Task: estimate the r2SCAN ΔSCF result for an In atom (with a share of the trapped electrons; neighbours O at 2.07, 2.11 and 2.12 Å; nearest metal In at 2.77 Å; 1.46 Å from the defect) at an O vacancy (charge 0; the missing O was bonded to 3 In and 1 Zn; nearest metals In at 1.5 Å, In at 2.0 Å, Zn at 2.8 Å, In at 2.8 Å and In at 3.3 Å) in underdense amorphous InGaZnO4 of density 5.24 g/cm³ (remark: not checked against measurements; a learned potential made the glass).
Answer: core-level In 3d binding-energy shift (relative to its element's mean in the defect-free film) -0.21 eV